Simulation summary

Al3Rh (P4/mmm, no. 123) | PBE | cell parameter a: 2.853 angstrom | c: 7.547 angstrom
Au3NbSeS3 (R3m) | PW91 | hole effective mass mh* harmonically averaged over directions: 0.506 m_0
Sn3HfO8 (Pmmm, no. 47), vanadium-for-Sn substitution (site 2 of 3), 1 in every 6 substituted | r2SCAN | net spin magnetic moment per cell: 1 Bohr magnetons | maximum spin magnetic moment on a single atom: 1.010 Bohr magnetons
hexagonal WSi2 | PBEsol | calculated Eg: 0.0 eV [measured: WSi2 (hexagonal, P6222): band gap = 0.4 eV (film, resistivity vs temperature)]
AlMnVB2(010) surface (Amm2, no. 38), d_slab = 8.7 Å | SevenNet-0 (machine-learned potential) | surface energy σ: 2.6 J m⁻²
C (Fmmm, no. 69), nanosheet, 2L | LDA | WF: 4.5 eV [measured: C (graphene): work function = 4.5 eV (monolayer, pristine, undoped)]
icosahedral boron arsenide (B6As) | r2SCAN | cell parameter a: 6.136 angstrom | c: 11.90 angstrom [measured: a = 6.142, c = 11.892 Å (rhombohedral, hexagonal axes)]
Bi2Sb2S3Te3 (Cm, no. 8) | LDA | calculated Eg: 0.3 eV